Computed values

Task: estimate the DFT-r2SCAN result for rhombohedral Bi [R-3m] (+0.8% biaxial strain in the (11-20) plane).
Answer: strain normal to the (11-20) plane -0.540 %

Q: What does DFT-r2SCAN give for BaSr2ZnSi2O8 [P-3m1] (biaxially strained by -2.25% in the (11-20) plane)?
A: The strain normal to the (11-20) plane is 1.821 %.

Task: estimate the DFT-r2SCAN result for CdHg4SeTe4 [R3m] (biaxially strained by +1.5% in the (11-20) plane).
Answer: strain normal to the (11-20) plane -1.390 %

Q: What does DFT-r2SCAN give for h-BN-type MgO (biaxially strained by -0.75% in the (11-20) plane)?
A: The strain normal to the (11-20) plane is 0.825 %.

Task: estimate the DFT-r2SCAN result for InGa2Al3Sb6 [P3m1] (biaxially strained by -1% in the (11-20) plane).
Answer: strain normal to the (11-20) plane 0.617 %

Q: What does DFT-r2SCAN give for NiCuSb2 [P-3m1] (biaxially strained by +1% in the (11-20) plane)?
A: The strain normal to the (11-20) plane is -0.882 %.

Q: What does DFT-r2SCAN give for Mg2In3GaO8 [R-3m] (biaxially strained by -3.6% in the (11-20) plane)?
A: The strain normal to the (11-20) plane is 3.293 %.

Q: What does DFT-r2SCAN give for MgLaCuP2 [P3m1] (biaxially strained by -0.8% in the (11-20) plane)?
A: The strain normal to the (11-20) plane is 0.520 %.

Task: estimate the DFT-r2SCAN result for LaPtSn [P-6m2] (biaxially strained by -1.2% in the (11-20) plane).
Answer: strain normal to the (11-20) plane 1.450 %

Task: estimate the DFT-r2SCAN result for InGa3P3Sb [P3m1] (biaxially strained by +0.8% in the (11-20) plane).
Answer: strain normal to the (11-20) plane -0.547 %

Task: estimate the DFT-r2SCAN result for HfNbC2 [R-3m] (biaxially strained by +1% in the (11-20) plane).
Answer: strain normal to the (11-20) plane -0.521 %

Task: estimate the DFT-r2SCAN result for Sn4SSeTe2 [R3m] (biaxially strained by +1.2% in the (11-20) plane).
Answer: strain normal to the (11-20) plane -0.688 %

Task: estimate the DFT-PBEsol result for 33R-SiC [R3m] (biaxially strained by -0.5% in the (11-20) plane).
Answer: strain normal to the (11-20) plane 0.182 %

Q: What does DFT-r2SCAN give for CsSrCO3F [P-6m2] (biaxially strained by +1.5% in the (11-20) plane)?
A: The strain normal to the (11-20) plane is -1.038 %.

Task: estimate the DFT-r2SCAN result for Zr2Se [P63/mmc] (biaxially strained by +0.5% in the (11-20) plane).
Answer: strain normal to the (11-20) plane -0.457 %

Q: What does DFT-r2SCAN give for 2H delafossite AgAlO2 (biaxially strained by +0.75% in the (11-20) plane)?
A: The strain normal to the (11-20) plane is -0.360 %.